{"formula": "Cu-Ag-Au compound Cu2Ag3Au3", "sg": "Immm", "xc": "DFT (r2SCAN)", "energy of formation [eV/atom]": -0.04}
{"formula": "Ti5Co6Ni", "sg": "Immm", "xc": "DFT (r2SCAN)", "remark": "metallic, and in good metals electrons carry most of the heat", "bulk over shear modulus": 1.88, "longitudinal sound speed [km/s]": 6.26, "transverse sound speed [km/s]": 3.49, "mean sound speed [km/s]": 3.89, "Debye temperature [K]": 495, "minimum lattice thermal conductivity [W/(m K)]": 1.3}
{"formula": "Zr3TiZn4", "sg": "P4/mmm", "xc": "DFT (r2SCAN)", "largest spin moment within a sphere [μB]": 0.36}
{"formula": "MgAl2", "sg": "P63/mmc", "xc": "DFT (r2SCAN)", "reflectance (450 nm) [%]": 85, "reflectance (550 nm) [%]": 84, "reflectance (633 nm) [%]": 85, "reflectance (650 nm) [%]": 85}
{"formula": "Ba3PbF8", "sg": "I4/mmm", "xc": "hybrid DFT (HSE06)", "theoretical band gap [eV]": 6.91}
{"formula": "C4H8ClLiO2", "sg": "P2_12_12_1", "xc": "r²SCAN+rVV10 shifted to the HSE06 gap", "onset of direct absorption at 1 per μm [eV]": 7.20, "theoretical onset above band gap [eV]": 0.13, "onset of direct absorption at 10 per μm [eV]": 7.76, "direct absorption at 589 nm [per μm]": 0.00, "efficiency of an ideal solar cell 0.5 μm thick by direct absorption [%]": 0.0}
{"formula": "Nb-Pt-In compound NbPt12In3", "sg": "P4/mmm", "xc": "DFT (r2SCAN)", "plasma frequency [eV]": 2.80, "rms Fermi velocity [×10⁵ m/s]": 2.96, "resistivity times mean free path [×10⁻¹⁶ Ω m²]": 20.7, "lowest plasma frequency [eV]": 2.53, "highest plasma frequency [eV]": 2.92, "resistivity times mean free path along best axis [×10⁻¹⁶ Ω m²]": 18.8}
{"formula": "Hf4CuC3 (hafnium copper carbide)", "sg": "P6_3/mmc", "xc": "DFT (r2SCAN)", "states at the Fermi level [per eV per atom]": 0.39}
{"formula": "CsMnPO3F3", "sg": "C222_1", "xc": "r²SCAN+U shifted to the HSE06 gap", "refractive index at long wavelengths": 1.59, "electronic permittivity": 2.54, "refractive index at 589 nm": 1.62, "birefringence at long wavelengths": 0.051, "birefringence at 589 nm": 0.049, "Abbe number": 25}
{"formula": "SrPd5In7", "sg": "Imm2", "xc": "DFT (r2SCAN)", "theoretical band gap [eV]": 0.00}
{"formula": "SrCu2SiSe4", "sg": "I222", "xc": "DFT (r2SCAN)", "hole mass (along b) [m_e]": 0.30, "hole mass (along c) [m_e]": 0.50, "hole mass (along a) [m_e]": 0.67}
{"formula": "Ti-Ru-Pt compound Ti4Ru3Pt", "sg": "Pmmm", "xc": "DFT (r2SCAN)", "bulk modulus [GPa]": 222}
{"formula": "Pd3In2Sb (palladium indium antimonide)", "sg": "Cmcm", "xc": "DFT (r2SCAN)", "permittivity at 633 nm (ε1)": -8.6, "permittivity at 633 nm (ε2)": 12}
{"formula": "Mn-Pd-Au compound Mn2Pd4Au3", "sg": "C2/m", "xc": "DFT (r2SCAN)", "largest spin moment within a sphere [μB]": 4.24}
{"formula": "NaYbAsS4", "sg": "Ama2", "xc": "DFT (r2SCAN)", "volume [Å³/atom]": 22.7}
{"formula": "Hf4AlGe7 (hafnium aluminum germanide)", "sg": "I-4m2", "xc": "DFT (r2SCAN)", "energy of formation [eV/atom]": -0.50}